{"formula": "SnNbSe4", "sg": "P-3m1, trigonal", "xc": "DFT-r2SCAN", "density of states within about 0.4 eV of the Fermi level [states/eV per atom]": 0.325}
{"formula": "Ti6CN5", "sg": "P2/m, monoclinic", "xc": "DFT-PBEsol", "density of states within about 0.4 eV of the Fermi level [states/eV per atom]": 0.376}
{"formula": "MoNbTaP3", "sg": "Amm2, orthorhombic", "xc": "DFT-r2SCAN", "density of states within about 0.4 eV of the Fermi level [states/eV per atom]": 0.345}
{"formula": "Pt4Se5Te3", "sg": "P3m1, trigonal", "case": "Bi_Se (site 3 of 5), 6.67% Bi doping", "xc": "DFT (LDA)", "density of states within about 0.4 eV of the Fermi level [states/eV per atom]": 0.323}
{"formula": "Ta2NbHf2C5", "sg": "Imm2, orthorhombic", "xc": "DFT-PBE", "density of states within about 0.4 eV of the Fermi level [states/eV per atom]": 0.288}
{"formula": "MoWC", "sg": "P21212, orthorhombic", "xc": "r2SCAN+rVV10", "density of states within about 0.4 eV of the Fermi level [states/eV per atom]": 0.493}
{"formula": "titanium monosilicide", "sg": "Cmmm, orthorhombic", "xc": "PW91", "density of states within about 0.4 eV of the Fermi level [states/eV per atom]": 0.596}
{"formula": "ruthenium aluminide", "sg": "P4/mmm, tetragonal", "case": "V_Ru[0], -2.4% biaxial strain in the (001) plane, 32-atom supercell", "xc": "AM05", "density of states within about 0.4 eV of the Fermi level [states/eV per atom]": 0.706}
{"formula": "Ni2YSi2", "sg": "I4/mmm, tetragonal", "xc": "DFT-r2SCAN", "density of states within about 0.4 eV of the Fermi level [states/eV per atom]": 0.568}
{"formula": "GaInNAs", "sg": "P3m1, trigonal", "case": "Cu_i[0], 36-atom host supercell", "xc": "DFT-r2SCAN", "density of states within about 0.4 eV of the Fermi level [states/eV per atom]": 0.065}
{"formula": "NbTaHfC3", "sg": "I4mm, tetragonal", "case": "W_Nb, 1 in every 5 substituted", "xc": "DFT-PBE", "density of states within about 0.4 eV of the Fermi level [states/eV per atom]": 0.329}
{"formula": "hcp Mg", "sg": "P63/mmc", "case": "Li substituting for Mg, 1 in 36", "xc": "DFT-PBEsol", "density of states within about 0.4 eV of the Fermi level [states/eV per atom]": 0.391}